Calculated properties

## corundum (Al<sub>2</sub>O<sub>3</sub>), defect pair of a Zr dopant on an Al site and a C dopant on an Al site (Zr<sub>Al</sub>–C<sub>Al</sub>), charge +1, spin 1/2, about C3 symmetry, nucleus: Al with 6 O at 1.82 to 2.14 Å, 3.19 Å from the atom with the most spin, mean of 3 alike
HSE06 results
remark: this charge is never the stable one; the isotropic part lacks core polarization
²⁷Al principal hyperfine constant A<sub>ii</sub> (smallest in magnitude): 10.4 MHz
aluminum-27 A-tensor principal value ranked second by magnitude: 10.6 MHz
²⁷Al principal hyperfine constant A<sub>ii</sub> (largest in magnitude): 14.5 MHz

## wurtzite AlN, defect pair of an Al vacancy defect and a B dopant on an Al site (v<sub>Al</sub>–B<sub>Al</sub>), charge -1, spin 1, about C1 symmetry, nucleus: Al with 4 N at 1.88 to 1.94 Å, 1.94 Å from the atom with the most spin
HSE06 results
remark: the isotropic part lacks core polarization
²⁷Al principal hyperfine constant A<sub>ii</sub> (smallest in magnitude): -13.1 MHz
aluminum-27 A-tensor principal value ranked second by magnitude: -14.1 MHz
²⁷Al principal hyperfine constant A<sub>ii</sub> (largest in magnitude): -14.4 MHz